DFT results

HSE06 run on C2H2O4·2H2O (P2_1/c, No. 14) finished: calculated bandgap = 5.44 eV
HSE06 run on Pd3Eu2Si (R-3m, No. 166) finished: calculated bandgap = 0.00 eV
r2SCAN run on Zn4IrLu (F-43m, No. 216) finished: V/N = 14.8 Å^3/atom
HSE06 run on PuAcLa2O8 (P2/m, No. 10) finished: calculated bandgap = 2.09 eV
r2SCAN run on Cu4Te5Se (Pmmn) finished: formation energy = -0.01 eV/atom
r2SCAN run on hR24-WB3 (R-3m, No. 166) finished: avg. Bader charge (W) = 1.35 e, avg. Bader charge (B) = -0.45 e
r2SCAN run on Ru4NiP3 (P6_3mc, No. 186) finished: product of resistivity and electron mean free path along the least favourable axis = 22.8 ×10⁻¹⁶ Ω m²
r2SCAN+rVV10 shifted to the HSE06 gap run on NpCdKCl6 (P-31c, No. 163) finished: real part of the refractive index at 589 nm with the electric field perpendicular to c = 1.74, index of refraction along c at a wavelength of 589 nm = 1.70
r2SCAN run on MnWB (C2/m, No. 12) finished: product of resistivity and electron mean free path along the least favourable axis = 32.7 ×10⁻¹⁶ Ω m²
r2SCAN shifted to the HSE06 gap run on Rb2PO3 (C2/m) finished: long-wavelength index of refraction = 1.58, clamped-ion dielectric permittivity ε(∞) = 2.48, refractive index at 589 nm = 1.59, birefringence Δn at long wavelengths = 0.011, Δn at 589 nm = 0.014, Abbe number (ν_d) = 55
r2SCAN+U run on Ni(VO)2(PO4)2·4H2O (I4/m) finished: average Bader volume of Ni = 8.8 Å3, average Bader volume of V = 8.0 Å3, average Bader volume of H = 1.8 Å3, average Bader volume of P = 2.7 Å3, average Bader volume of O = 15.2 Å3
r2SCAN run on Ga10NiSr3 (Pmmm, No. 47) finished: shortest Ga–Ga bond length = 2.48 Å, minimum nickel–gallium bond distance d_min = 2.51 Å, minimum strontium–gallium bond distance d_min = 3.28 Å
r2SCAN+U run on NpCaCsCl6 (P-31c, No. 163) finished: occupied Cl 3p band centre relative to the VBM = -3.01 eV
r2SCAN run on Pd4NiLa2Sb3 (P-4m2, No. 115) finished: Ni quadrupolar coupling magnitude = 9.93 MHz, highest nuclear quadrupole resonance frequency of nickel = 4.96 MHz
r2SCAN+rVV10 run on C26H22N4O10Zn2 (P-1, No. 2) finished: calculated bandgap = 3.00 eV
r2SCAN+U shifted to the HSE06 gap run on W2VYO8 (P2/c, No. 13) finished: calculated absorption onset relative to the band gap = 0.10 eV, direct absorption onset at α = 10 μm⁻¹ = 2.32 eV, α_dir(589 nm) = 6.3 per μm, theoretical maximum power conversion efficiency of a 0.5 μm thick solar cell from direct absorption = 27.6 %
r2SCAN run on IrSrKO3 (C2/m, No. 12) finished: V/N = 16.3 Å^3/atom
r2SCAN run on PuCa2NaO6 (P2_1/c, No. 14) finished: calculated bandgap = 2.09 eV
r2SCAN run on GaPt3Pd2 (C2/m, No. 12) finished: density of states at the Fermi level = 0.98 per eV per atom
r2SCAN run on ZrCo2Ni4 (I4/mmm) finished: real relative permittivity (n² − k²) at 633 nm = -4.7, imaginary permittivity ε″ at 633 nm = 27
r2SCAN run on Ga2Au2SrBa (P-3m1, No. 164) finished: shear modulus of elasticity = 15.4 GPa, Young's modulus E = 41.9 GPa, Poisson's ratio σ = 0.36, ρ = 7.83 g/cm³, B = 45.7 GPa, universal elastic anisotropy (A_U) = 0.45
r2SCAN run on HfTiGe (P-62m) finished: CIELAB lightness = 76, redness (a*) = 2, b* value = 13, chroma C* = 13
r2SCAN+rVV10 run on Y5Sb4Se (I4/mmm) finished: V/N = 28.4 Å^3/atom
r2SCAN+U run on WBaTl2F8 (P-1, No. 2) finished: V/N = 18.9 Å^3/atom